{"formula": "rhombohedral TiW6", "sg": "R-3m, rhombohedral", "xc": "EAM (force field)", "remark": "without LO-TO splitting", "highest zone-center phonon [cm-1]": 285}
{"formula": "monoclinic PdAg", "sg": "C2/m, monoclinic", "xc": "PET-MAD-S 1.6 (machine-learned potential)", "remark": "without LO-TO splitting", "highest zone-center phonon [cm-1]": 195}
{"formula": "tetragonal Co2HfGa", "sg": "P4/mmm, tetragonal", "case": "+3% (001) biaxial strain", "xc": "r2SCAN", "remark": "doubtful: the cells may be in different spin or electronic states, so their differences needn't come from the stated change; without LO-TO splitting", "highest zone-center phonon [cm-1]": 239}
{"formula": "rhombohedral WAg5", "sg": "R32, rhombohedral", "xc": "AM05", "remark": "without LO-TO splitting", "highest zone-center phonon [cm-1]": 203}